DFT results

[DFT-PBEsol] MgInBi (No. 216): frequency of the lowest Γ-point optical mode (negative values denote imaginary frequencies) = 64.34 cm⁻¹
[r²SCAN+rVV10] fergusonite YNbO4 (No. 15), substitutional C impurity at the O site (4-fold site), 1/16 substitution: total spin moment per cell = 2 μB, largest local magnetic moment (spin contribution) = 1.053 μB
[SevenNet-0 (machine-learned potential)] ScRuNiZn (110) (No. 216), film thickness 8.6 Å: E_surf = 1.37 J m-2
[DFT-HSE06] CaLa2O2 (No. 139): D(E) averaged from about 0.2 eV below to about 0.2 eV above E_F = 0.595 states/eV per atom
[rVV10] ordered WSe0.5Te1.5 (No. 10), sheet, N = 4 layers: ionization potential (IP) = 4.57 eV
[DFT-PBEsol] Tl3In2I5 (C2/m), (100) surface, 14.0 Å film (remark: doubtful: the cells may differ in a second way, such as a distortion that only some of them made, so their differences needn't come from the stated change): electron affinity χ = 3.48 eV
[r²SCAN+D3(BJ)-ATM] KScTi2O6 (001) (No. 15), film thickness 8.8 Å: ionization potential (IP) = 6.14 eV
[N12] Hf3PtSe8 (No. 12): computed band gap E_g = 0.36 eV